Computed values

With HSE06, we obtain for Sr₄Au₂BiSb (P4/mmm) a computed bandgap of 0.67 eV.